Computed values

Q: What does one-shot HSE06 on r2SCAN+rVV10 orbitals and geometries give for a free-standing (110) film of 6 cation layers cut from tetragonal (P42/nmc) HfO2 (indexed on a 3.6 × 3.6 × 5.2 Å cell, with 2 H2O taken up on each face per 26 Å² cell) (remark: the same calculation in r2SCAN+rVV10 missed its lab check; it may have no barrier to the lower form; the bare film was held to its symmetry; only metastable)?
A: The ΔE per adsorbed H$_{2}$O with respect to the clean film (negative when adsorption is favored) is -1.624 eV.

Task: estimate the DFT (r2SCAN) result for Mn at a (10$\bar{1}$1)[1$\bar{2}$10] STGB in hcp Ru (substituting for Ru, 2.53 solute atoms per nm²) (remark: the functionals differ on the solute's moment).
Answer: manganese solute magnetic moment 2.95 Bohr magnetons

Q: What does r2SCAN+rVV10 give for the reaction GeH4(g) + Cl* → H* + GeH3Cl(g) (exchange with a surface group; the two bonds swap partners) at a surface Sn atom next to Ge on Cl-covered Ge(001)-2×1 (2.56 nm² cell) (remark: not checked against measurements)?
A: The ΔE‡ (from the adsorbed state) is 1.31 eV, the E$_{TS}$ − E(separated reactants) is 1.14 eV, the backward barrier from the adsorbed products is 1.13 eV and the overall activation energy, largest rise from any state to a later one, with desorption included is 1.31 eV.

Q: What does B3LYP-D4/C-PCM give for aqueous SiF3-CH2SiH3 (before any attack on the bond shown by the dash)?
A: The Si–C_LG distance (LG: leaving group) is 1.812 Å.

Q: What does B2GP-PLYP-D3(BJ)//ωB97X-D3(BJ) give for dissociative electron attachment to gas-phase RuCl₃Br yielding Cl⁻ and RuCl₂Br (remark: not checked against measurements; a ground state's spin is unsure)?
A: The reaction threshold energy from thermochemistry at 0 K is -0.86 eV.

Task: estimate the RPBE on r2SCAN+rVV10 geometries result for a tetragonal P4mm PbTiO$_{3}$(001) ferroelectric capacitor with Pt(001) electrodes under short-circuit boundary conditions (21 cation planes thick, ending in PbO, fcc Pt strained to fit the film, abrupt single-domain model) (remark: not checked against measurements).
Answer: normal component of the electric field within the film (negative if directed against the polarisation) -0.8 MV/cm

Q: What does r2SCAN+rVV10//rev-vdW-DF2 give for the dissociation of SiHN(C(CH$_{3}$)(NCH$_{3}$))(CH$_{3}$)* into SiN(C(CH$_{3}$)(NCH$_{3}$))(CH$_{3}$)* and H* on Si-terminated CoSi$_{2}$(111) (remark: the same calculation in rev-vdW-DF2 missed its lab check)?
A: The E$_{a}$ from the adsorbed reactant is 1.18 eV.

Task: estimate the LAK on r2SCAN geometries result for a Ga atom (bonded to 4 O; 3.98 Å from the defect) at an O vacancy holding one H (charge +1; as H on metal; the missing O was bonded to 1 Ga and 3 Zn; nearest metals Ga at 1.7 Å, Zn at 2.1 Å, Zn at 2.1 Å, Zn at 2.3 Å and Ga at 3.0 Å) in non-crystalline In–Ga–Zn oxide with [In]:[Ga]:[Zn] = 1:3:2 (remark: such values missed their lab check; a learned potential made the glass).
Answer: ⁷¹Ga quadrupole coupling constant (C_Q) 6.6 MHz

Q: What does PBE0-D3(BJ) give for the gas-phase reaction Hf(OtBu)4 + HF → HfF(OtBu)3 + tBuOH (remark: not checked against measurements)?
A: The reaction enthalpy ΔH$_{r}$ at T = 298 K is -42.2 kJ mol⁻¹ and the entropy change of the reaction at 298 K and 1 bar is 0 J/(mol K).

Q: What does DFT (PBEsol) give for Mo_5/SiO$_{2}$(101) (α-cristobalite, 4.9 Si-CH$_{3}$ nm⁻²) (lowest form found, unreacted with the surface) (remark: the same calculation in r2SCAN+rVV10 missed its lab check; rests on an intact structure that is metastable against reacting with the surface)?
A: The energy per atom to break the cluster up completely into isolated adatoms on the surface is 3.61 eV, the single-atom removal energy, referenced to an isolated adatom on the surface is 5.02 eV and the fragmentation energy into adsorbed clusters of 3 and 2 atoms is 5.53 eV.

Task: estimate the scalar-relativistic LDA result for an isolated pair of neutral Na and Ar atoms (lowest electronic state found, relative to the separate atoms) (remark: not checked against measurements).
Answer: interatomic potential at 0.125 Å 10057.2 eV, interatomic potential at 0.15 Å 7384.5 eV, interatomic potential at 0.2 Å 4307.5 eV, interatomic potential at 0.25 Å 2704.1 eV, interatomic potential at 0.3 Å 1810.3 eV and interatomic potential at 0.35 Å 1284.1 eV

Q: What does RPBE on r2SCAN+rVV10 geometries give for a short-circuited NiSi$_{2}$(111)/Al$_{0.67}$Sc$_{0.33}$N(0001)/NiSi$_{2}$(111) capacitor with a wurtzite film and Si-terminated electrodes (8 cation planes thick, ordered alloy with zigzag chains of the rarer cation, fluorite-type NiSi2 strained to fit the film, abrupt single-domain model, polarized from bottom to top, with one N moved from the film's outermost layer into the electrode at the bottom interface, one per 83 Å², neutral cell) (remark: not checked against measurements; an electrode reconstructed; the defect is spread over several sites)?
A: The energy to transfer that N atom into the electrode is 2.43 eV.

Task: estimate the HSE06 on r2SCAN geometries result for a Ga atom (bonded to 4 O; 3.94 Å from the defect) at an O vacancy holding one H (charge -1; as H on metal; the missing O was bonded to 3 In and 1 Ga; nearest metals In at 1.8 Å, In at 2.4 Å, Ga at 2.6 Å, In at 3.5 Å and In at 3.6 Å) in non-crystalline In–Ga–Zn oxide with [In]:[Ga]:[Zn] = 2:1:1 (remark: such values missed their lab check; a learned potential made the glass; it may ionize in a larger cell; metals trap two of the electrons, and in HSE06 such forms are almost never as stable as charge +1; includes a lasting rearrangement of the glass).
Answer: ⁷¹Ga quadrupole coupling constant (C_Q) -7.6 MHz

Task: estimate the rev-vdW-DF2 on r2SCAN+rVV10 geometries result for one Cu adatom on unsupported graphene with one missing C atom, under 4% biaxial tension (remark: not checked against measurements; leaving the opening costs more).
Answer: through-sheet diffusion barrier from where the atom lands 0.58 eV

Task: estimate the PBE0-D3(BJ)//ωB97X-D3(BJ) result for the gas-phase dissociative ionization e⁻ + i-C3F7OCH3 → CH3OCFCF3 + CF3⁺ + 2 e⁻ (parent molecule: heptafluoroisopropyl methyl ether).
Answer: reaction threshold energy from thermochemistry at 0 K 12.56 eV

Task: estimate the LC-ωPBE-D3(BJ)/SMD//B3LYP-D4 with no outer waters result for the aqueous conversion of [Al(C6H8N3O2)(H2O)3]²⁺ (octahedral, singlet, ligand bound by 1 amine N, 1 carboxyl O and 1 ring N, protonated at ring N) to [Al(C6H9N3O2)(OH)(H2O)3]²⁺ (octahedral, singlet, ligand bound by 1 carboxyl O and 1 ring N, protonated at amine N and ring N) (balanced by liquid water; ligand, in any protonation state: L-histidinate) (remark: not checked against measurements).
Answer: standard-state Gibbs free energy change (25 °C) 20.5 kJ mol⁻¹

Task: estimate the LDA on r2SCAN+rVV10 geometries result for a shorted capacitor of polar (Pca21) HfO2 (111) between Pt(111) electrodes (6 cation planes thick, fcc Pt strained to fit the film, abrupt single-domain model, polarization counted from cubic fluorite) (remark: the same calculation in r2SCAN+rVV10 missed its lab check; an electrode reconstructed; includes any change in the interface's bonding).
Answer: Φ$_{n}$(P away from electrode) − Φ$_{n}$(P toward electrode) -0.10 eV

Task: estimate the LAK on r2SCAN geometries result for a Ga atom (bonded to 4 O; 3.81 Å from the defect) at an O vacancy (charge 0; the missing O was bonded to 2 Ga and 1 Zn; nearest metals Ga at 2.3 Å, Zn at 2.7 Å, Ga at 3.1 Å, Ga at 3.2 Å and Zn at 3.5 Å) in amorphous InGaZnO$_{4}$ (a-InGaZnO$_{4}$) (remark: such values missed their lab check; a learned potential made the glass; includes a lasting rearrangement of the glass).
Answer: ⁷¹Ga quadrupole coupling constant (C_Q) 11.3 MHz

Task: estimate the optB88-vdW//r2SCAN+rVV10 result for bis(cyclopentadienyl)ruthenium adsorbed on a full inhibitor layer of acetic acid (bound by AcOH + NH2* → C2H3O2* + NH3; 4.3 per nm²), less one molecule per cell, on amorphous Si3N4 with 4.3 NH2 and 4.3 NH per nm² (1.16 nm² cell) (remark: not checked against measurements; one patch of a glass that a learned potential made; the slab has a lower form).
Answer: molecular ΔE$_{ads}$ (negative for binding) -0.97 eV

Q: What does optB88-vdW//r2SCAN+rVV10 give for the reaction [C5H7O2]* + Ru(tmm)(CO)3 → [C5H7O2]Ru(tmm)(CO)2* + CO (Ru(tmm)(CO)3 = tricarbonyl(trimethylenemethane)ruthenium) at a full inhibitor layer of acetylacetone (enol) (bound by Hacac + OH* → C5H7O2* + H2O; 2.8 per nm²) on Cu2O(100) with 5.6 bridging OH per nm² (a model of copper's native oxide) (1.43 nm² cell) (remark: not checked against measurements)?
A: The final-state energy with products adsorbed, relative to reactants at infinite separation is 0.81 eV.

Task: estimate the PBE0-D3(BJ) result for the gas-phase reaction RuH2(PF3)4 → RuH(PF3)4 + H (remark: not checked against measurements).
Answer: DH_298 (bond dissociation enthalpy) 302.9 kJ mol⁻¹ and entropy change of the reaction at 298 K and 1 bar 110 J/(mol K)

Task: estimate the one-shot HSE06 on r2SCAN+rVV10 orbitals and geometries result for a freestanding (111)-oriented Hf$_{0.5}$Zr$_{0.5}$O$_{2}$ thin film 5 cation layers thick, cut from the ferroelectric orthorhombic Pca2_1 phase (polar axis c, Hf and Zr in alternate planes, with 1 × (O added as a peroxide) on each face per 45 Å² cell) (remark: not checked against measurements).
Answer: E$_{rel}$ of the parent crystal (reference: bulk monoclinic P21/c) 66.1 meV per cation and ionisation energy minus that of the adsorbate-free film (taken from the bulk valence band edge, mean of both sides) 0.14 eV

Q: What does binary-encounter-Bethe (BEB) theory on Hartree-Fock orbitals with an ωB97M-V threshold give for gaseous ScBr3 (name: scandium tribromide) (remark: not checked against measurements; Hartree-Fock's electronic state may differ from DFT's)?
A: The electron-impact TICS at 12 eV is 0.220 Å², the electron-impact TICS at 15 eV is 2.88 Å², the electron-impact TICS at 20 eV is 6.94 Å², the electron-impact TICS at 30 eV is 11.4 Å², the electron-impact TICS at 50 eV is 14.4 Å² and the electron-impact TICS at 70 eV is 14.6 Å².

Q: What does hybrid DFT (HSE06) give for DB_Ge (Ge2O back-bond configuration) with added H near the SiO$_{2}$/Ge(001) interface (0.6 Å into the Ge from interface 1) (remark: one site in one model; shallow levels aren't counted; a lower structure may be missing)?
A: The Fermi-level-independent charge state within the band gap of Ge is 0.00 e.